Calculated properties

## Ba4NS in C2/m, monoclinic
r²SCAN+rVV10 results
electric field gradient (EFG) V_zz at nitrogen nuclei: -0.68 ×10²¹ V/m²
EFG asymmetry parameter η at the N site: 0.18
unsigned quadrupole coupling constant (QCC) of N: 0.337 MHz
max. NQR freq. (N): 0.268 MHz
electric field gradient (EFG) V_zz at sulfur nuclei: 1.09 ×10²¹ V/m²
EFG asymmetry parameter η at the S site: 0.81

## Ba2FeSe3 in Pnma, orthorhombic
DFT (r2SCAN) results
Néel transition temperature: 29 K

## InAlS3 in Cmc21
r²SCAN+rVV10 results
In a-axis RMS displacement at 298 K: 0.094 Å
√⟨u_b²⟩ of In at 298 K: 0.149 Å
u_rms,∥c(In, 298 K): 0.086 Å
Al a-axis RMS displacement at 298 K: 0.102 Å
√⟨u_b²⟩ of Al at 298 K: 0.108 Å
u_rms,∥c(Al, 298 K): 0.096 Å

## LiLaPu2N4 in Cmcm, orthorhombic
DFT (r2SCAN) results
average QTAIM charge of Li: 0.84 e
average QTAIM charge of La: 1.87 e
average QTAIM charge of Pu: 1.97 e
average QTAIM charge of N: -1.66 e